DFT results

At the r2SCAN+rVV10 level, BaAu2GeS4 (space group #23) shows a lattice thermal conductivity in its best direction at 300 K by the Boltzmann equation in r2SCAN of 2.43 W/(m K).

At the r²SCAN level, Ba3La4O9 (space group #146) shows an energy of formation of -3.29 eV/atom.

According to r²SCAN, ThPtP (space group #187) has a calculated band gap of 0.00 eV.

According to r²SCAN, the (103) surface of Y3GaS2 (space group Immm) has a surface energy of 0.84 J/m2.

According to G0W0 from r2SCAN (with r2SCAN's spin-orbit coupling added), Hf3MoN6 (space group #36) has a calculated least direct gap by G0W0 with spin-orbit coupling of 2.75 eV and a calculated excess of the least direct gap over the band gap by G0W0 with spin-orbit coupling of 0.28 eV.

According to r2SCAN+rVV10, the (001) surface of K2CuTaSe4 (space group Fddd) has an ionization energy of 4.69 eV.

At the r²SCAN level, the (11-1) surface of Mo3N2 (space group C2/m) shows a surface energy of 2.46 J/m2.

According to r²SCAN, MgTe (space group Fm-3m) has a net moment of 0.00 μB/atom.

At the r²SCAN level, the (11-23) surface plane of Mn2AlCr3S8 (space group #166) shows a surface energy of 0.95 J/m2.

According to r2SCAN+DMFT at 600 K with no U on the anions, Ti5CN4 (space group #166) has a weight of the conductivity under 0.5 eV by DMFT, as a share of the bands' of 90 %, a daylight transmittance of a metal's 10 nm film by DMFT of 65 %, a solar absorptance of a flat surface by DMFT of 36.2 %, an absorption coefficient at 5000 nm by DMFT of 62.2 per μm, a reflectance at 5000 nm by DMFT of 96 % and a paramagnet's gap in DMFT's optics of 0.0 eV.

At the r²SCAN level, Cu5Sn (space group #12) shows a density of 9.20 g/cm³, an energy above competing phases of 48 meV/atom, a cohesive energy of 3.73 eV/atom and a states at Fermi level of 0.28 per eV per atom.

According to r2SCAN+rVV10, wurtzstannite Cu2ZnGeS4 has a density of 4.46 g/cm³, an energy above competing phases of 6 meV/atom and a cohesive energy of 3.84 eV/atom. In the lab, it shows a density of 4.35 g/cm³ (orthorhombic wurtz-stannite, calculated from X-ray cell).

At the the Boltzmann equation for a metal (r2SCAN, scaled by Ziman's formula, with PBEsol's spin-orbit correction) level, ordered Hf0.5Zr2.5N2 (space group #12) shows a phonon-limited resistivity at 77 K by Ziman's formula in r2SCAN, with any correction for spin-orbit coupling of 6.51 μΩ cm.

According to r²SCAN, Ba7Bi3O2 (space group #139) has a net moment of 0.00 μB/atom.

According to Boltzmann equation in r2SCAN, Cu2InAlO4 (space group #164) has a share of the lattice thermal conductivity that is tunnelling between modes at 300 K by the Boltzmann equation in r2SCAN of 2.00 %, a ratio of the best direction's lattice thermal conductivity to the worst's at 300 K by the Boltzmann equation in r2SCAN of 1.77, a lattice thermal conductivity in its worst direction at 300 K by the Boltzmann equation in r2SCAN of 12.07 W/(m K), a mean width of the phonons, as a share of their frequency, at 300 K by the Boltzmann equation in r2SCAN of 2.00 % and a mean lattice thermal conductivity in r2SCAN at 300 K of 15.2 W/(m K).

According to r2SCAN+rVV10, MgZnSnO4 (space group #91) has a net moment of 0.00 μB/atom.